| Crystal | Case | Theory | Remark | ¹⁷O QCC (C_Q) [MHz] |
|---|---|---|---|---|
| InGaZnO4 in the amorphous phase | O atom (bonded to 1 In, 1 Ga and 1 Zn at 1.86 to 2.02 Å), quenched sample no. 2, free of defects | r2SCAN with semicore states | such values missed their lab check; a learned potential made the glass | 5.10 |